Simulation summary

We ran r²SCAN+rVV10 on the R3m GeTe(11-20)/Fm-3m SrO(100) interface and found that its work of separation per unit area is 0.363 J/m2, its minimum interfacial distance is 3.47 Å and its interface dipole is 0.661 eV.

When P42/mnm TaO2(100) on Pmc21 AlGaN2(100) [wurtzite (11-20)] is calculated with r²SCAN+rVV10 (remark: this method failed a lab check: work of separation), the work of separation per unit area is 3.03 J/m2.

We ran r²SCAN+rVV10 on the R3m GeTe(11-20)/Pm-3m BaZrO3(110) interface, lattice match 2 and found that its work of separation per unit area is 0.611 J/m2, its minimum interfacial distance is 1.92 Å and its interface dipole is 1.47 eV.

When the Fm-3m Cu(110)/P42/nmc HfO2(101) interface, lattice match 3 is calculated with r²SCAN+rVV10 (remark: this method failed a lab check: work of separation), the work of separation per unit area is 1.05 J/m2.

When the Ti-terminated Ti2SnC(0001) (211 MAX type)–NiAl(110) interface is calculated with r²SCAN+rVV10, the interface separation energy is 4.04 J/m2, the effective work of adhesion min(W_sep, 2γ_metal) is 4.00 J/m2, the wetting angle is 0 ° and the metal–substrate distance is 2.30 Å.

We ran r²SCAN+rVV10 on I4/mmm TiH2(101) on P4/mmm MnPt(101) and found that its work of separation per unit area is 2.56 J/m2, its minimum interfacial distance is 1.97 Å and its contact potential difference V_CPD is -1.02 eV.

When Pbcn Mo2C(101) on P-6m2 WN(10-10) is calculated with r²SCAN+rVV10, the work of separation per unit area is 2.92 J/m2, the minimum interfacial distance is 1.99 Å and the contact potential difference V_CPD is -0.633 eV.

We ran r²SCAN+rVV10 on the Pnma CaZrO3(001)/Pbam PbZrO3(100) interface and found that its work of separation per unit area is 0.905 J/m2, its minimum interfacial distance is 2.15 Å and its interface dipole is -1.10 eV.

When the TiO2(110) (brookite structure)–Rh(111) interface is calculated with r²SCAN+rVV10 (remark: this method failed a lab check: a work of adhesion's change between two substrates), the interface separation energy is 1.24 J/m2, the effective work of adhesion min(W_sep, 2γ_metal) is 1.24 J/m2 and the wetting angle is 122 °.

We ran r²SCAN+rVV10 on P-6m2 NbN(10-10) on Fm-3m KH(100), fit 2 (remark: this method failed a lab check: work of separation) and found that its work of separation per unit area is 0.368 J/m2.

When Im-3 IrP3(100) on Pm-3m BaZrO3(100) is calculated with r²SCAN+rVV10, the work of separation per unit area is 1.21 J/m2, the minimum interfacial distance is 1.66 Å and the interface dipole is 3.94 eV.

When the P-3m1 Zr5Te6(10-11)/Fm-3m GeTe(100) interface is calculated with r²SCAN+rVV10 (remark: this method failed a lab check: work of separation), the work of separation per unit area is 0.463 J/m2.

We ran r²SCAN+rVV10 on the P21/c Pd7Se2(001)/F-43m SiGe(110) interface (remark: this method failed a lab check: work of separation) and found that its work of separation per unit area is 2.67 J/m2.

We ran r²SCAN+rVV10 on the R-3m CdCN2(01-12)/Pnnm FeP2(010) interface and found that its work of separation per unit area is 0.717 J/m2, its minimum interfacial distance is 1.71 Å and its interface dipole is -1.92 eV.

When the R-3m BaGeF6(01-12)/R-3c RhF3(10-14) interface is calculated with r²SCAN+rVV10, the work of separation per unit area is 1.25 J/m2, the minimum interfacial distance is 2.03 Å and the interface dipole is -1.26 eV.

We ran r²SCAN+rVV10 on the Fm-3m NaCl(100)/F-43m BN(100) interface and found that its work of separation per unit area is 0.316 J/m2, its minimum interfacial distance is 2.03 Å and its interface dipole is -0.826 eV.

When the I41/a CaWO4(001)/R-3m GeSb2Te4(0001) interface is calculated with r²SCAN+rVV10, the work of separation per unit area is 0.281 J/m2, the minimum interfacial distance is 3.22 Å and the interface dipole is 0.179 eV.

When the Pnma SrHfO3(010)/Fd-3m CoAl2O4(100) interface is calculated with r²SCAN+rVV10, the work of separation per unit area is 2.46 J/m2, the minimum interfacial distance is 1.80 Å and the interface dipole is -2.02 eV.

We ran r²SCAN+rVV10 on the Pm-3m Ca3SnO(110)/Imma Ca3GeO(121) interface and found that its work of separation per unit area is 2.10 J/m2, its minimum interfacial distance is 2.35 Å and its interface dipole is 0.130 eV.

We ran r²SCAN+rVV10 on the Fm-3m Ir(111)/R-3m Bi2GeTe4(0001) interface (remark: this method failed a lab check: work of separation) and found that its work of separation per unit area is 1.70 J/m2.

When the Fm-3m GeTe(110)/Fddd Sc2Te3(001) interface is calculated with r²SCAN+rVV10, the work of separation per unit area is 0.836 J/m2, the minimum interfacial distance is 2.98 Å and the interface dipole is -0.182 eV.

We ran r²SCAN+rVV10 on Pm-3m VRh3(110) on Pnma CaSnO3(100) (remark: this method failed a lab check: work of separation) and found that its work of separation per unit area is 3.00 J/m2.

We ran r²SCAN+rVV10 on the Pm-3m AuZn(100)/I4/mmm Ba2HfS4(001) interface (remark: this method failed a lab check: work of separation) and found that its work of separation per unit area is 1.00 J/m2.

We ran r²SCAN+rVV10 on the Fm-3m CaF2(110)/I4mm BaSrTi2O6(100) [perovskite (110)] interface and found that its work of separation per unit area is 1.16 J/m2, its minimum interfacial distance is 2.09 Å and its interface dipole is -1.87 eV.